Computed values

strontium ruthenium tin oxide (Sr2RuSnO6) [C2/m], uniaxially strained by +1% along [100], zero transverse strain / GGA-PBEsol / calculated band gap: 0.0 eV
scandium aluminum gallium nitride (ScAlGa2N4) [Pm] / GW (G₀W₀@PBE) / calculated band gap: 3.8 eV
Ca4CTeI2 [C2/m] / HSE06@PBE / calculated band gap: 1.8 eV
Sn3Ge3N8 [R-3m] / MS2 / calculated band gap: 0.7 eV